Simulation summary

InGaZnO4 in P2/m, no. 10, Si_Ga-Si_Ga associate, Ga and Zn ordered in rows, charge +2, Ci but nearly C2h symmetry, local vibrational mode: the 5th highest of 8 by DFT (r2SCAN) (remark: its lab check passed, but had no case like this) → Δω_harm (²⁸Si → ³⁰Si, both defect Si atoms) -9.0 1/cm
w-AlN, B_Al-H_i associate, charge +1, Cs symmetry, local vibrational mode: the 2nd highest of 3 by DFT (r2SCAN) → harmonic frequency shift on replacing the defect's hydrogen with deuterium -8.2 1/cm, harmonic H/D frequency ratio with the defect's H replaced by D 1.009, ¹¹B→¹⁰B isotope shift of the harmonic frequency for the defect's B atom 26.6 1/cm